First-principles data

1. adsorbed OSiO on Al-terminated θ-CuAl2(001): rev-vdW-DF2 (remark: the surface itself rearranges) shortest interfacial O–Al bond, adsorbate O to surface Al 1.87 Å, shortest interfacial Si–Al bond, adsorbate Si to surface Al 2.58 Å, d(O–Si) in the adsorbate 1.77 Å